First-principles data

Task: estimate the r2SCAN ΔSCF on r2SCAN+rVV10 geometries result for a C atom (bonded to 3 H and C; one of 3 alike) of intact adsorbed AlEt3 on hydroxylated α-Al<sub>2</sub>O<sub>3</sub>(0001) (15.3 bridging OH/nm²) (at a coverage of 0.73/nm²) (remark: its lab check passed, but had no case like this).
Answer: core-level C 1s binding energy (from the vacuum level of the adsorbate-free surface, calibrated to one measured line) 288.61 eV

Q: What does HSE06 ΔSCF on r2SCAN+rVV10 geometries give for a C atom (in C4F6; bonded to 2 C and F) of reacted hexafluorobutadiene (turned into C5H3F6 (with CH3 from the slab, on Si)) on α-cristobalite SiO<sub>2</sub>(101) surface with 2.4 OSi(CH3)3 and 2.4 OH groups per nm² (at a coverage of 0.61/nm²) (remark: its lab check passed, but had no case like this; one of several forms of this termination; other products may be lower)?
A: The core-level C 1s binding energy (from the vacuum level of the adsorbate-free surface, calibrated to one measured line) is 292.49 eV.

Task: estimate the r2SCAN ΔSCF on r2SCAN+rVV10 geometries result for a C atom (in C2H7NSi; bonded to 3 H and N; one of 2 alike) of the adsorbed product of the step N-H* + N-SiH(NMe2)2* → (N)2SiH(NMe2)* + HNMe2 (earlier: SiH(NMe2)3 binds at N-H and loses NMe2 as HNMe2) on (0001)-oriented β-Si<sub>3</sub>N<sub>4</sub> with surface concentrations of 6.0 × 10¹⁴ NH<sub>2</sub>/cm² and 6.0 × 10¹⁴ NH/cm² (at a coverage of 0.67/nm²) (remark: its lab check passed, but had no case like this; the product may have lower forms).
Answer: core-level C 1s binding energy (from the vacuum level of the adsorbate-free surface, calibrated to one measured line) 289.94 eV

Q: What does RPBE ΔSCF on r2SCAN+rVV10 geometries give for a C atom (in C6H15NSi; bonded to 3 H and C; one of 4 alike) of reacted SiH3(NiPr2) (split into C6H16NSi (on N and Ta) and H (on Ta)) on TaN(100) (cubic, clean, distorted) (at a coverage of 0.65/nm²) (remark: its lab check passed, but had no case like this; the thin slab distorts; the surface is metastable, as it has a lower form; the slab is probably too thin, so it may be 0.4 eV off; other products may be lower; the hole is probably overscreened in this small cell)?
A: The core-level C 1s binding energy (from the Fermi level, calibrated to one measured line) is 285.78 eV.